Simulation summary

| Compound | System | Method | Remark | Result |
|---|---|---|---|---|
| a-HfO2 | reaction Hf-O + NH3 → Hf-NH2 + H-O of one molecule with one Hf-O bond, at one 2.2 Å bond picked as typical, with the attacked Hf bonded to 6 O, and the leaving O to 4 Hf at angles of 99°, 102° and 105° to the bond, in the product | r2SCAN+rVV10 | a learned potential made the glass; other bonds change too; the attacked bond doesn't fully break | QTAIM charge of the attacked Hf center 2.64 e; Bader charge q(O) of the leaving atom -1.36 e; partial charge (Bader) on the molecule's N -1.45 e; Bader charge q(H) of the transferred atom 0.65 e |
| a-Hf2Si2O5N2 | reaction Hf-N + NH3 → Hf-NH2 + H-N of one molecule with one Hf-N bond, at one 2.01 Å bond picked for a low transition state and for a low product, with the attacked Hf bonded to 4 O and 2 N, and the leaving N to 2 Si and 1 Hf at angles of 121° and 138° to the bond, before the molecule comes | r2SCAN+rVV10 | a learned potential made the glass | QTAIM charge of the attacked Hf center 2.55 e; Bader charge q(N) of the leaving atom -2.10 e |
| a-HfSiO4 | reaction Hf-O + H2 → Hf-H + H-O of one molecule with one Hf-O bond, at one 2.07 Å bond picked as typical, with the attacked Hf bonded to 6 O, and the leaving O to 1 Si and 2 Hf at angles of 100° and 141° to the bond, in the product | r2SCAN+rVV10 | a learned potential made the glass; other bonds change too; the attacked bond doesn't fully break | QTAIM charge of the attacked Hf center 2.65 e; Bader charge q(O) of the leaving atom -1.39 e; Bader charge q of the attacking H from the incoming molecule -0.52 e; Bader charge q(H) of the transferred atom 0.65 e |